Computed values

We ran HSE on TiCu$_{6}$Al$_{6}$ (#12) and found that its DOS near E$_{F}$ (about ±0.4 eV) is 0.249 states/eV per atom.

We ran r²SCAN on Bi3Sb2S (C2/m) and found that its DOS near E$_{F}$ (about ±0.4 eV) is 0.456 states/eV per atom, its G$_{VRH}$ is 16.29 GPa, its Young's modulus (Voigt–Reuss–Hill average) is 44.72 GPa, its Hill-averaged Poisson ratio is 0.373, its polycrystalline longitudinal elastic wave velocity v$_{l}$ is 3.101 km/s and its polycrystalline shear wave velocity is 1.397 km/s.